elementary step Ir(acac)(CO)* → Ir(acac)* + CO* on an Ir(100) slab, acac: acetylacetonate | rev-vdW-DF2 (remark: this method puts whole depositions too far uphill) | reaction energy (each species adsorbed separately): -0.19 eV
the reaction NH2* → NH* + H* on Al-terminated Ni2Al3(10-11) | r2SCAN+rVV10//rev-vdW-DF2 (remark: not checked against measurements) | reaction energy (each species adsorbed separately): -0.08 eV
Al(C$_{2}$H$_{5}$)$_{2}$(CH$_{3}$O)* → Al(C$_{2}$H$_{5}$)(CH$_{3}$O)* + C$_{2}$H$_{5}$* on aluminum-terminated D0₂₃-phase ZrAl$_{3}$(110) | RPBE//rev-vdW-DF2 (remark: this method puts whole depositions too far uphill) | reaction energy (each species adsorbed separately): -0.36 eV
amorphous Nb$_{2}$O$_{5}$ network, reaction Nb-O + HF → Nb-F + H-O of one molecule with one Nb-O bond, lowest value found among bonds of this type | rev-vdW-DF2 on r2SCAN+rVV10 geometries (remark: the same calculation in r2SCAN+rVV10 missed its lab check on reaction energies; a learned potential made the glass; the search is unsure in glasses with a metal; the attacked bond doesn't fully break) | reaction energy (from the free gas and the empty glass, negative if favourable): -1.37 eV
C2 dissociation (C2* → 2 C*) on the mixed Si/Ti termination of Ti$_{5}$Si$_{3}$(0001) | rev-vdW-DF2 (remark: not checked against measurements; the program warned about an electronic state; an adsorbed atom has sunk below the surface) | reaction energy (each species adsorbed separately): -3.64 eV
HCHO* dissociation into CH$_{2}$* + O* on the Rh(111) surface at an acac coverage of 1.9 nm⁻², 1.57 nm² cell, acac: acetylacetonate | optB88-vdW//rev-vdW-DF2 (remark: not checked against measurements) | reaction energy (each species adsorbed separately): -0.05 eV
the reaction Hf(N(CH3)2)Cp(NH)* + H* → HfCp(NH)* + HN(CH3)2* on Hf/N-terminated HfN(100) | r2SCAN+rVV10//rev-vdW-DF2 (remark: this method puts whole depositions too far uphill) | reaction energy (each species adsorbed separately): 1.43 eV
bond cleavage in CH$_{3}$OH* yielding CH$_{3}$O* and H* on the (10$\bar{1}$5) facet of Ru after preadsorption of 1.8 C5H4Et per nm², 1.69 nm² of surface per periodic cell | RPBE//rev-vdW-DF2 (remark: not checked against measurements) | reaction energy (each species adsorbed separately): -0.97 eV
the reaction cyclo[C(CH3)(SiCl)CHCHCHCH]* → (MeCp)* + SiCl* on Si-terminated HfSi(210) (axes b < c < a) | r2SCAN+rVV10//rev-vdW-DF2 (remark: not checked against measurements) | reaction energy (each species adsorbed separately): -0.30 eV
the reaction H2* + Cl* → HCl* + H* on Si-terminated NiSi2(111) precovered with 9.5 Cl per nm², 1.15 nm² cell | optB88-vdW//rev-vdW-DF2 (remark: not checked against measurements; the surface itself rearranges) | reaction energy (each species adsorbed separately): 0.04 eV
CH$_{3}$CH* → CH$_{3}$* + CH* on the Mo/Si-terminated tetragonal MoSi$_{2}$(110) surface | RPBE//rev-vdW-DF2 (remark: not checked against measurements) | reaction energy (each species adsorbed separately): -0.31 eV
conversion of Ta(CH$_{3}$O)$_{4}$(NH$_{2}$)* to Ta(CH$_{3}$OH)(CH$_{3}$O)$_{3}$(NH)* on N-terminated ε-TaN(10$\bar{1}$1) | rev-vdW-DF2 (remark: this method puts whole depositions too far uphill; a bond is so stretched that an adsorbate may be little more than its pieces) | reaction energy (each species adsorbed separately): 0.58 eV
Ge(100)-(2×1), with one H on each dimer atom, etch step (*Ge)2(*GeH)Ge• + Br2(g) → (*Ge)2(*GeH)GeBr + Br(g) (the dangling bond taking Br from Br2), 1.28 nm² cell | RPBE//r2SCAN+rVV10 (remark: not checked against measurements; other bonds change too; without the halogen atom's spin-orbit coupling) | reaction energy (from the separated reactants to the separated products): -0.75 eV | reaction energy (from the separated reactants to the adsorbed products, before desorption): -1.63 eV
the reaction SiH3SiH2SiH2* → SiH3SiH2* + SiH2* on Si-terminated Mo5Si3(110) | rev-vdW-DF2 (remark: not checked against measurements; a bond is so stretched that an adsorbate may be little more than its pieces) | reaction energy (each species adsorbed separately): -0.41 eV
reaction Ir(PF3)* → Ir* + PF3* on Si-terminated IrSi(011) (axes b < a < c) precovered with 10.2 P per nm², 1.57 nm² of surface per periodic cell | r2SCAN+rVV10//rev-vdW-DF2 (remark: this method puts whole depositions too far uphill; the surface itself rearranges; the layer rearranges into a higher form than its reference, and a lower one may exist; an adsorbed state may be short-lived) | reaction energy (each species adsorbed separately): 1.41 eV
low-density non-crystalline SiO$_{2}$, reaction Si-O + HCl → Si-Cl + H-O of one molecule with one Si-O bond, lowest value found among bonds of this type | r2SCAN+rVV10 (remark: this method missed its lab check on reaction energies; the glass is a bond-switching model) | reaction energy (from the free gas and the empty glass, negative if favourable): -0.27 eV
the reaction CoH(PF3)3* → Co(PF3)3* + H* on Co/Si-terminated CoSi2(110) | rev-vdW-DF2 (remark: this method puts whole depositions too far uphill) | reaction energy (each species adsorbed separately): -0.21 eV
the reaction CoCl2* → CoCl* + Cl* on Al/Co-terminated CoAl(110) precovered with 5.5 C2H5 per nm², 0.91 nm² cell | rev-vdW-DF2 (remark: this method puts whole depositions too far uphill; the layer rearranges into a higher form than its reference, and a lower one may exist; the program warned about an electronic state; the search may have missed a lower arrangement of the layer) | reaction energy (each species adsorbed separately): -1.13 eV
elementary step CH$_{3}$CH(CH$_{3}$)CH$_{3}$* → CH$_{3}$CH(CH$_{2}$)CH$_{3}$* + H* on the Al/Cu-terminated η2-CuAl(001) surface, with cell axes ordered b < c < a | optB88-vdW//rev-vdW-DF2 (remark: not checked against measurements) | reaction energy (each species adsorbed separately): -0.10 eV
H-terminated 4H-SiC(000$\bar{1}$) (one H per surface C atom), etch step (*Si)3CH + NF2(g) → (*Si)3C• + NHF2(g) (NF2• taking H), computational cell spanning 0.98 nm² in the surface plane | HSE06-D3(BJ)//r2SCAN+rVV10 with a ωB97M-V cluster correction (remark: not checked against measurements; on the hexagonally stacked one of this polytype's two terraces; the product is barely a minimum) | reaction energy (from the separated reactants to the adsorbed products, before desorption): 0.74 eV | desorption energy of the gaseous product: 0.37 eV
amorphous Ta$_{3}$N$_{5}$ network, reaction Ta-N + CH3OH → Ta-OCH3 + H-N of one molecule with one Ta-N bond, single site chosen for a low-energy product: bond length 1.91 Å, Ta under attack bound to 6 N, departing N bound to 3 Ta with angles of 95° and 112° to that bond | rev-vdW-DF2 on r2SCAN+rVV10 geometries (remark: the same calculation in r2SCAN+rVV10 missed its lab check on reaction energies; a learned potential made the glass; other bonds change too; the search is unsure in glasses with a metal; the molecule falls apart with no barrier; the attacked bond doesn't fully break) | reaction energy (from the free gas and the empty glass, negative if favourable): -0.10 eV
AlH3F* + RuF4* → RuHF4* + AlH2F* on RuAl(110) (Al/Ru termination) | optB88-vdW//rev-vdW-DF2 (remark: this method puts whole depositions too far uphill) | reaction energy (each species adsorbed separately): 0.02 eV
the reaction Mo(NH2)(CO)5* → Mo(NH2)(CO)4* + CO* on Mo/N-terminated β-Mo2N(001) | rev-vdW-DF2 (remark: this method puts whole depositions too far uphill; a ligand is bound by another atom than usual) | reaction energy (each species adsorbed separately): -1.89 eV
AlN(0001) surface with three quarters of its outermost Al atoms capped by OH and the remainder by H$_{2}$O, etch step *Al + *OH + HCl(g) → *Al-Cl + H2O(g) (HCl turning OH into H2O), computational cell spanning 1.00 nm² in the surface plane | r2SCAN+rVV10 (remark: not checked against measurements; other bonds change too; the polar slab has an unscreened field; the surface is metastable, as it has a lower form) | reaction energy (from the separated reactants to the separated products): -0.28 eV | reaction energy (from the separated reactants to the adsorbed products, before desorption): -0.55 eV